DFT results

formula	space group	system	method	remark	result
CaZn3S4	Amm2	-	DFT (r2SCAN)	doubtful	hole mass (harmonic mean over directions) 0.621 m_e
Mn6Al2GaSi3 (manganese aluminum gallium silicide)	Immm	-	MACE-MPA-0 (machine-learned potential)	-	volume 12.4 Å³ per atom
intermetallic Y10CuAu	I4/mmm	-	DFT (r2SCAN)	without LO-TO splitting	top optical phonon 154 cm⁻¹
intermetallic YTiZr	P3m1	at the lattice parameters of YScZr	DFT-LDA	-	density of states within about 0.2 eV of the Fermi level 1.742 states/eV per atom; mean Fermi velocity 2.326 10⁵ m/s
Ga3AlN3Sb	R3m	-	HISS	doubtful	density of states within about 0.2 eV of the Fermi level 0.102 states/eV per atom
disodium tellurate	I-42m	-	DFT-LDA	-	static permittivity 4.4
Co2SbAsS2	P21	+2% uniaxial strain parallel to [001]	MS1	-	volume 15.7 Å³ per atom
GaAlB2As4	Cm	at the lattice parameters of GaAlB2P4	PET-MAD-S 1.6 (machine-learned potential)	-	lowest optical phonon at the zone centre (negative if imaginary) 69.97 cm⁻¹